[DFT-r2SCAN] ordered W₀.₂₅Mo₀.₇₅Se₂ (No. 44), neutral tungsten on the molybdenum site (site 2 of 2), 24-site supercell, all Δμ = 0 relative to the elemental phases (remark: doubtful: it includes the strain energy of another functional's geometry): defect formation energy = 0.41 eV